Q: What does r²SCAN give for ScHfAg6 [Pmm2, no. 25]?
A: The interband ε2 (0.5 eV) is 70, the interband ε2 (0.75 eV) is 38, the interband ε2 (1 eV) is 27, the interband ε2 (1.25 eV) is 20, the interband ε2 (1.5 eV) is 16 and the interband ε2 (2 eV) is 17.

Task: estimate the r²SCAN result for SrMgAl [C2/m].
Answer: interband ε2 (3 eV) 8.4 and interband ε2 (5 eV) 2.8

Q: What does r²SCAN give for BaNi5InP2 [P4/mmm, no. 123]?
A: The interband ε2 (3 eV) is 5.6 and the interband ε2 (5 eV) is 6.3.

Q: What does r²SCAN give for Nb2Ru5GeB2 [P4/mbm, no. 127]?
A: The interband ε2 (3 eV) is 24 and the interband ε2 (5 eV) is 15.

Task: estimate the r²SCAN result for Pd4Al3Ge [R3, no. 146].
Answer: interband ε2 (3 eV) 15 and interband ε2 (5 eV) 7.0

Q: What does r²SCAN give for Pd5Cu4Ag [P4/mmm, no. 123]?
A: The interband ε2 (3 eV) is 10 and the interband ε2 (5 eV) is 5.4.

Q: What does r²SCAN give for MgNi4Sn5 [C2/m, no. 12]?
A: The interband ε2 (3 eV) is 11 and the interband ε2 (5 eV) is 8.9.

Task: estimate the r²SCAN result for LaRuIr2Ga4 [R-3m, no. 166].
Answer: interband ε2 (0.5 eV) 32, interband ε2 (0.75 eV) 32, interband ε2 (1 eV) 25, interband ε2 (1.25 eV) 30, interband ε2 (1.5 eV) 26 and interband ε2 (2 eV) 15

Task: estimate the r²SCAN result for Co5Zn3 [Cmmm].
Answer: interband ε2 (3 eV) 10 and interband ε2 (5 eV) 7.6

Task: estimate the r²SCAN result for Pd15Sn4Sb [P4/mmm].
Answer: interband ε2 (3 eV) 12 and interband ε2 (5 eV) 6.2

Q: What does r²SCAN give for LaMg5Ag4 [P4/mmm, no. 123]?
A: The interband ε2 (0.5 eV) is 123, the interband ε2 (0.75 eV) is 53, the interband ε2 (1 eV) is 28, the interband ε2 (1.25 eV) is 27, the interband ε2 (1.5 eV) is 28 and the interband ε2 (2 eV) is 17.

Q: What does r²SCAN give for MgZrIn2 [I4/mmm, no. 139]?
A: The interband ε2 (3 eV) is 18 and the interband ε2 (5 eV) is 12.

Q: What does r²SCAN give for Sc2Ni2Pd [P4/mbm]?
A: The interband ε2 (3 eV) is 12 and the interband ε2 (5 eV) is 8.4.

Task: estimate the r²SCAN result for SrPd9Ge2 [I41/amd, no. 141].
Answer: interband ε2 (0.5 eV) 84, interband ε2 (0.75 eV) 53, interband ε2 (1 eV) 31, interband ε2 (1.25 eV) 28, interband ε2 (1.5 eV) 27 and interband ε2 (2 eV) 20

Q: What does r²SCAN give for MoRhPdPt [P4mm]?
A: The interband ε2 (0.5 eV) is 107, the interband ε2 (0.75 eV) is 73, the interband ε2 (1 eV) is 50, the interband ε2 (1.25 eV) is 44, the interband ε2 (1.5 eV) is 37 and the interband ε2 (2 eV) is 36.

Task: estimate the r²SCAN result for La2Ag2Ga3 [C2/m, no. 12].
Answer: interband ε2 (3 eV) 11 and interband ε2 (5 eV) 6.6

Task: estimate the r²SCAN result for MgIr4ZnGa2 [P4/mmm, no. 123].
Answer: interband ε2 (0.5 eV) 44, interband ε2 (0.75 eV) 18, interband ε2 (1 eV) 8.7, interband ε2 (1.25 eV) 6.4, interband ε2 (1.5 eV) 6.4 and interband ε2 (2 eV) 12

Task: estimate the r²SCAN result for HfCo4Al8 [I4/mmm, no. 139].
Answer: interband ε2 (3 eV) 13 and interband ε2 (5 eV) 15

Task: estimate the r²SCAN result for Ca2MgPd3Al4 [P-4m2, no. 115].
Answer: interband ε2 (3 eV) 3.6 and interband ε2 (5 eV) 4.6

Task: estimate the r²SCAN result for Ca4Zn3Sn [R-3m, no. 166].
Answer: interband ε2 (3 eV) 7.4 and interband ε2 (5 eV) 3.8

Task: estimate the r²SCAN result for VWRh2 [P4/mmm].
Answer: interband ε2 (0.5 eV) 23, interband ε2 (0.75 eV) 12, interband ε2 (1 eV) 15, interband ε2 (1.25 eV) 29, interband ε2 (1.5 eV) 34 and interband ε2 (2 eV) 46

Q: What does r²SCAN give for CaLaAg4 [Imm2, no. 44]?
A: The interband ε2 (3 eV) is 6.9 and the interband ε2 (5 eV) is 4.7.

Task: estimate the r²SCAN result for YSc2Ag3 [P4/mmm, no. 123].
Answer: interband ε2 (0.5 eV) 84, interband ε2 (0.75 eV) 34, interband ε2 (1 eV) 14, interband ε2 (1.25 eV) 9.5, interband ε2 (1.5 eV) 7.4 and interband ε2 (2 eV) 6.4

Q: What does r²SCAN give for Pt5CdGe [P4/mmm, no. 123]?
A: The interband ε2 (0.5 eV) is 54, the interband ε2 (0.75 eV) is 46, the interband ε2 (1 eV) is 32, the interband ε2 (1.25 eV) is 36, the interband ε2 (1.5 eV) is 27 and the interband ε2 (2 eV) is 26.